Task: estimate the r2SCAN+rVV10 result for calcium aluminum phosphide (Ca<sub>3</sub>Al<sub>2</sub>P<sub>4</sub>) (C2/c).
Answer: density 2.49 g/cm³, energy above competing phases -35 meV/atom and cohesive energy 4.34 eV/atom
Measurements on it find a density of 2.474 g/cm³ (monoclinic, 200 K, calculated from X-ray cell).

Task: estimate the r²SCAN result for Zr<sub>2</sub>Au<sub>3</sub>Al<sub>4</sub> intermetallic (Cmce).
Answer: density 9.26 g/cm³, energy above competing phases 3 meV/atom, cohesive energy 4.61 eV/atom and states at Fermi level 0.29 per eV per atom

Q: What does r²SCAN give for Li<sub>3</sub>Ce<sub>4</sub>O<sub>4</sub>S<sub>4</sub> (I-42m)?
A: The density is 4.90 g/cm³, the energy above competing phases is 2 meV/atom and the cohesive energy is 5.68 eV/atom.

Q: What does r2SCAN+rVV10 give for Nb3N2 (Immm)?
A: The density is 8.29 g/cm³, the energy above competing phases is 93 meV/atom, the cohesive energy is 7.12 eV/atom and the states at Fermi level is 0.55 per eV per atom.

Task: estimate the r²SCAN result for barium indium oxide (Ba<sub>8</sub>In<sub>8</sub>O<sub>19</sub>) (Cm).
Answer: density 6.34 g/cm³, energy above competing phases 15 meV/atom and cohesive energy 4.84 eV/atom

Task: estimate the r2SCAN+rVV10 result for cesium tin selenide (CsSnSe<sub>3</sub>) (P-1).
Answer: density 4.78 g/cm³, energy above competing phases -15 meV/atom and cohesive energy 3.27 eV/atom
In experiments on it, the density is 4.762 g/cm³ (triclinic, single crystal, X-ray density).

Q: What does r2SCAN+rVV10 give for Ti<sub>3</sub>GeN (Cmcm)?
A: The density is 5.76 g/cm³, the energy above competing phases is -37 meV/atom, the cohesive energy is 6.03 eV/atom and the states at Fermi level is 0.47 per eV per atom.

Q: What does r2SCAN+rVV10 give for gallium selenide (Ga<sub>3</sub>Se<sub>4</sub>) (R-3m)?
A: The density is 5.83 g/cm³, the energy above competing phases is 145 meV/atom, the cohesive energy is 3.39 eV/atom and the states at Fermi level is 0.16 per eV per atom.